Within r2SCAN, Ag2CuF4 (Cmmm) is found to have a first-order pressure coefficient of the electronic gap of -2.0 meV/GPa, a calculated hydrostatic deformation potential of the gap (dE_g/dlnV) of 0.10 eV, a calculated change in the smallest direct energy gap per unit volumetric strain of 0.10 eV, a logarithmic volume derivative of the magnetic moment of 0.04 and a bulk modulus B of 52.0 GPa.